First-principles data

InVO4 (Cmcm), -1.5% biaxial strain in the (100) plane by DFT-PBEsol -> lowest ω<sub>opt</sub>(Γ) (< 0 if imaginary) 100.1 1/cm, direction-averaged optical dielectric constant 4.204, long-wavelength refractive index n<sub>∞</sub> averaged over polarisation directions 2.050
InSnSb (P3m1), on the lattice of AuSnSb by DFT-r2SCAN -> lowest ω<sub>opt</sub>(Γ) (< 0 if imaginary) 115.6 1/cm
Cu2MgSiSeTe3 (Cm) by DFT-r2SCAN -> lowest ω<sub>opt</sub>(Γ) (< 0 if imaginary) 52.84 1/cm
CaLaPt2Zn2 (P-3m1) by DFT-HSE06 -> lowest ω<sub>opt</sub>(Γ) (< 0 if imaginary) 60.03 1/cm
Ti2NiB2 (Cmmm) by SevenNet-0 (machine-learned potential) -> lowest ω<sub>opt</sub>(Γ) (< 0 if imaginary) 167.9 1/cm
Ta2WMo (Fm-3m) by PET-OMat-S (machine-learned potential) -> lowest ω<sub>opt</sub>(Γ) (< 0 if imaginary) 159.4 1/cm
AgCuIn<sub>2</sub> (I4/mmm, tetragonal) by DFT-PBEsol -> lowest ω<sub>opt</sub>(Γ) (< 0 if imaginary) 71.12 1/cm
VCrB<sub>2</sub> (Amm2, orthorhombic), at p = 10 GPa by PET-MAD-S 1.6 (machine-learned potential) -> lowest ω<sub>opt</sub>(Γ) (< 0 if imaginary) 295.4 1/cm